{"formula": "tetragonal ScHfZnAl", "sg": "P4mm, #99", "xc": "r²SCAN", "zz component of the Al electric-field-gradient tensor in its principal axis system [×10²¹ V/m²]": -1.09, "asymmetry parameter η of the Al EFG tensor": 0.00, "size of the Al NMR quadrupolar coupling C_Q [MHz]": 3.85, "max. NQR freq. (Al) [MHz]": 1.16}
{"formula": "orthorhombic BaMg5Si2", "sg": "Immm, #71", "xc": "r²SCAN", "zz component of the Ba electric-field-gradient tensor in its principal axis system [×10²¹ V/m²]": 6.72, "asymmetry parameter η of the Ba EFG tensor": 0.32, "size of the Ba NMR quadrupolar coupling C_Q [MHz]": 38.3, "max. NQR freq. (Ba) [MHz]": 19.5, "zz component of the Si electric-field-gradient tensor in its principal axis system [×10²¹ V/m²]": 0.77, "asymmetry parameter η of the Si EFG tensor": 0.97}